KAlTe$_2$ (space group #15) by PET-OMAD-S (machine-learned potential) => mean atomic volume 35 Å³ per atom
Al2V2O7 (space group C2/c), (001) surface, 14.5 Å film by MGGAC => highest spin magnetic moment among all atomic sites 1.087 Bohr magnetons
Ti$_4$AlN$_3$ (space group #194) by HISS => computed occupied-unoccupied gap 0.000 eV
ordered BaSe$_{0.2}$S$_{0.6}$Te$_{0.2}$ (space group #8) by HSE06 => average bond length from Se to its 6 closest atoms 3.310 angstrom, average bond length from S to its 6 closest atoms 3.258 angstrom